Calculated properties

DFT-LDA predicts that antiperovskite Fe3RhN [Pm-3m] (+1% biaxial strain in the (001) plane) has a computed electronic band gap of 0.00 eV. HSE06@PBE predicts that MgS2Sr [R-3m, rhombohedral] has a computed electronic band gap of 3.62 eV.